Q: What does LAK with a full core hole on r2SCAN geometries give for an O atom (neighbours Ga at 1.80 Å (which has 4 O), Zn at 1.96 Å (5 O), In at 2.14 Å (5 O)) in amorphous In-Ga-Zn oxide (In:Ga:Zn = 1:3:6) (defect-free, quenched sample 2, 1 eV broadening, energy scale calibrated to ZnO's measured peak) (remark: not checked against measurements; a learned potential made the glass)?
A: The O K-edge XANES peak height (absolute cross section, peak 1 of 3) is 0.78 Mb, the peak absorption cross section at the oxygen K edge (2nd peak out of 3) is 0.82 Mb and the O K-edge absorption cross section at the 3rd of 3 peaks is 1.00 Mb.